1. Ca2 I1 P1 (R$\bar{3}$m): r²SCAN+rVV10 formation enthalpy -1.6 eV/atom
2. rock-salt CaSe (Fm$\bar{3}$m): r²SCAN+rVV10 average volume per atom 26 Å³ per atom